First-principles data

cubic Al (No. 225), He_i center, helium pressure of 1 bar, provided no compound is formed / RPBE on rescaled r2SCAN geometries (remark: not checked against measurements) / base-10 logarithm of the solid solubility of helium at 100 °C in atoms per matrix atom: -55.3 / base-10 logarithm of the solid solubility of helium at 400 °C in atoms per matrix atom: -33.1 / base-10 logarithm of the solid solubility of helium at 800 °C in atoms per matrix atom: -22.7